Calculations on the etch step (*N)SiF3 + HF(g) + H2O(g) → *NH + H2O(g) + SiF4(g) (HF breaking the last Si-N back bond, with H2O as the proton's relay; once the site has reacted with 2 HF; the site also has a dative bond) on β-Si3N4(0001) surface with 6.0 NH2 and 6.0 NH groups per nm² (surface unit cell of 1.50 nm²) with ωB97M-V//r²SCAN+rVV10 (remark: r2SCAN+rVV10 missed its lab check on barriers; the reference surface relaxed to a lower form) yield an activation energy from the adsorbed state of 1.51 eV, a TS energy relative to separated reactants of 0.17 eV, a reverse activation barrier relative to the adsorbed products of 2.08 eV and an overall barrier including desorption (largest rise from any state to a later one) of 1.51 eV. With RPBE//r²SCAN+rVV10, we obtain for the reaction O-H* + O-Zr(NEtMe)3* → (O)2Zr(NEtMe)2* + HNEtMe (later ligand exchange; following O-H* + Zr(NEtMe)4 → O-Zr(NEtMe)3* + HNEtMe; the grafted Zr is bonded to one O and two OH of the surface) on hydroxylated α-Al2O3(0001), with 15.3 bridging OH per nm² (1.37 nm² cell) (remark: r2SCAN+rVV10 missed its lab check on barriers) an activation energy of 0.13 eV and an activation barrier for the reverse reaction, starting from the adsorbed products of 0.37 eV. Calculations on the reaction O-Ga(NMe2)2* + H2O → O-Ga(NMe2)(OH)* + HNMe2 (co-reactant's ligand exchange; following O-H* + Ga(NMe2)3 → O-Ga(NMe2)2* + HNMe2; the grafted Ga is bonded to two O of the surface) on hydroxylated bixbyite In2O3(111) with 3.4 bridging OH/nm² (surface cell area 1.78 nm²) with RPBE//r²SCAN+rVV10 (remark: r2SCAN+rVV10 missed its lab check on barriers; a higher saddle may lie on the way; the barrier may be largely the molecule's release from another site) yield an activation energy from the adsorbed state of 1.42 eV, a transition state energy with respect to the isolated reactants of 0.83 eV and an Ea,rev (from adsorbed products) of 1.01 eV. Calculations on the etch step (*Si)(*SiF)2SiF + HCl(g) → (*Si)(*SiF)SiClF + *SiHF (HCl breaking the Si-Si chain bond) on fluorine-terminated silicon (110) with one Si-F bond per top-layer atom (1.25 nm² supercell) with r²SCAN+rVV10 (remark: this method missed its lab check on barriers) yield an activation energy from the adsorbed state of 1.83 eV, a barrier height relative to the separated reactants of 1.59 eV, a reverse activation energy of 1.51 eV and an overall reaction barrier, taken as the greatest climb from any state to one after it of 1.83 eV. With r²SCAN+rVV10, we obtain for the etch step (*O)2SiF2 + Cl(g) → (*O)SiClF2 + *O• (Cl• breaking the Si-O back bond, from the Si side; once the site has reacted with 1 HF) on α-cristobalite SiO2(101) with 4.9 × 10¹⁴ F atoms per cm² (surface unit cell of 1.63 nm²) (remark: this method missed its lab check on barriers; semilocal DFT tends to lower or remove radicals' barriers) an activation energy from the adsorbed state of 1.46 eV, a reverse activation energy of 0.36 eV and an overall activation barrier (maximum energy increase from any state to a subsequent one) of 1.46 eV. With HSE06-D3(BJ)//r²SCAN+rVV10, we obtain for the reaction SnCl3* + H* → SnCl2* + HCl(g) (elimination from an adsorbed fragment; the group's Cl leaves with the other site's H) at two bonded surface atoms (Ge-SnCl3 and Ge-H) on otherwise H-covered Ge(110) (1.36 nm² cell) (remark: not checked against measurements; no saddle was found; the path's product lies well above the lowest) an activation barrier of 2.04 eV. With HSE06-D3(BJ)//r²SCAN+rVV10, we obtain for the reaction SiMe3(NHSiMe3) → SiMe3* + NHSiMe3* (dissociative adsorption) on bare monoclinic HfO2(-111) (1.31 nm² cell) (remark: r2SCAN+rVV10 missed its lab check on barriers) an activation energy from the adsorbed state of 0.41 eV, an ETS relative to the separated reactants of -1.32 eV, a reverse activation energy of 1.21 eV and an overall Ea (max. rise from any state to a later state) of 0.41 eV. Calculations on the reaction In(CH3)3(g) + H* → In(CH3)2* + CH4(g) (exchange with a surface group; the molecule's C atom bonds to the surface group's H atom, and the rest of the molecule stays on the surface) at a surface N atom on H/InN(000-1) (three-quarters of the surface atoms H-terminated, A = 1.30 nm² per cell) with RPBE//r²SCAN+rVV10 (remark: not checked against measurements) yield an activation energy from the adsorbed state of 1.28 eV, a transition state energy with respect to the isolated reactants of 0.78 eV and an Ea,rev (from adsorbed products) of 0.84 eV. Calculations on the ligand transfer F* + SiCl4 → Cl* + SiFCl3, which hands Cl to a top Hf atom (originally bonded to 6 F; already with 1 Cl in place of as many F) on (100) HfF4 surface (surface unit cell of 1.52 nm²) with rev-vdW-DF2//r²SCAN+rVV10 (remark: r2SCAN+rVV10 missed its lab check on barriers) yield an activation energy from the adsorbed state of 0.90 eV, a TS energy relative to separated reactants of 0.52 eV, a reverse activation barrier relative to the adsorbed products of 0.72 eV and an overall barrier including desorption (largest rise from any state to a later one) of 0.90 eV. With ωB97M-V//r²SCAN+rVV10, we obtain for the ligand transfer F* + Al(CH3)3 → CH3* + AlF(CH3)2, which hands CH3 to a top Zr atom (originally bonded to 6 F) on (-111)-oriented β-ZrF4 surface (surface unit cell of 1.80 nm²) (remark: r2SCAN+rVV10 missed its lab check on barriers; a higher saddle may lie on the way; a lower path may exist) an activation energy from the adsorbed state of 0.35 eV, a TS energy relative to separated reactants of -0.48 eV and a reverse activation barrier relative to the adsorbed products of 0.72 eV. Calculations on the etch step (*Ge)(*GeCl)(*Si)SiCl → (*Ge)(*Si)SiCl2 + *Ge (Cl moving from its neighbour; once the site has reacted with 1 Cl2) on clean Si0.5Ge0.5(100)-p(2×2) with buckled dimers (1.22 nm² supercell) with r²SCAN+rVV10 (remark: this method missed its lab check on barriers; one random arrangement of the alloy) yield an energy barrier of 1.27 eV and a reverse activation energy of 0.10 eV. Calculations on the reaction H2S(g) → SH* + H* (dissociative adsorption; SH goes to the Ga atom and H to the P atom) at two bonded surface atoms (bare Ga and bare P) on clean GaP(110) surface (1.25 nm² surface cell) with HSE06-D3(BJ)//r²SCAN+rVV10 (remark: r2SCAN+rVV10 missed its lab check on barriers) yield an activation energy from the adsorbed state of 0.94 eV, an ETS relative to the separated reactants of -0.11 eV and a reverse activation energy of 1.24 eV. With rev-vdW-DF2//r²SCAN+rVV10, we obtain for the reaction AlMe3 → AlMe2* + Me* (dissociative adsorption) on clean (100) surface of MgO (surface cell area 1.41 nm²) (remark: r2SCAN+rVV10 missed its lab check on barriers) an activation energy from the adsorbed state of 2.02 eV, a transition state energy with respect to the isolated reactants of 0.36 eV and a reverse activation energy of 0.06 eV. Calculations on the reaction Si-O + HCl → Si-Cl + H-O of one molecule with one Si-O bond in a-Hf2Si2O5N2 (bond with min. ETS among those tested) with rev-vdW-DF2 on r²SCAN+rVV10 geometries (remark: barely checked against measurements; a learned potential made the glass; probably about 0.2 eV too low, to judge by coupled cluster on molecules; the search is unsure in glasses with a metal; the molecule may have easier ways to react; the attacked bond doesn't fully break; a higher saddle may lie on the way; includes the molecule's move from another atom, where it may react more easily) yield an activation energy Ea from the lowest-energy pre-reaction state at the bond of 0.37 eV. Calculations on the reaction Si-O + CH3OH → Si-OCH3 + H-O of one molecule with one Si-O bond in a-La2Si2O7 (for one representative 1.66 Å Si–O bond, attacked Si coordinated by 4 O, leaving O by 2 Si, Si–O–Si angle 118°) with PBE0-D3(BJ) on r²SCAN+rVV10 geometries (remark: barely checked against measurements; a learned potential made the glass; other bonds change too; probably about 0.2 eV too low, to judge by coupled cluster on molecules; the search is unsure in glasses with a metal; includes the molecule's move from another atom, where it may react more easily) yield an activation energy Ea from the lowest-energy pre-reaction state at the bond of 1.16 eV. With rev-vdW-DF2 on r²SCAN+rVV10 geometries, we obtain for the reaction Si-O + NH3 → Si-NH2 + H-O of one molecule with one Si-O bond in amorphous HfSiO4 (at one 1.62 Å bond picked as typical, with the attacked Si bonded to 4 O, and the leaving O to 2 Si at an angle of 133° to the bond) (remark: barely checked against measurements; a learned potential made the glass; other bonds change too; probably about 0.2 eV too low, to judge by coupled cluster on molecules; the search is unsure in glasses with a metal; includes the molecule's move from another atom, where it may react more easily; a higher saddle may lie on the way; the search may have missed a lower form) an activation energy Ea from the lowest-energy pre-reaction state at the bond of 1.66 eV. With HSE06-D3(BJ)//r²SCAN+rVV10, we obtain for the reaction O-H* + O-TiCl3* → (O)2TiCl2* + HCl (later ligand exchange; following O-H* + TiCl4 → O-TiCl3* + HCl; the grafted Ti is bonded to one O and two OH of the surface) on hydroxylated (0001) surface of hexagonal La2O3 with 10.0 OH groups per nm² (surface cell area 1.20 nm²) (remark: r2SCAN+rVV10 missed its lab check on barriers; no saddle was found) an activation barrier of 1.50 eV. Calculations on the reaction NH2N(CH3)2(g) → NH2* + N(CH3)2* (dissociative adsorption; NH2 goes to the Ga rest atom and N(CH3)2 to the Ga adatom) at an adatom and the nearest rest atom (bare Ga and bare Ga) on clean GaN(0001)-(2×2) with Ga adatoms (surface cell area 1.05 nm²) with RPBE//r²SCAN+rVV10 (remark: r2SCAN+rVV10 missed its lab check on barriers) yield an activation energy from the adsorbed state of 0.79 eV, a transition state energy with respect to the isolated reactants of 0.38 eV and a reverse activation energy of 2.99 eV. Calculations on the reaction H* + H* → H2(g) (recombinative desorption) at facing atoms of two dimer rows (Ge-H and Sn-H) on otherwise clean Ge(001)-2×1 (2.56 nm² cell) with HSE06-D3(BJ)//r²SCAN+rVV10 (remark: r2SCAN+rVV10 missed its lab check on barriers) yield an activation barrier of 1.59 eV and an Ea,rev (from adsorbed products) of 1.17 eV.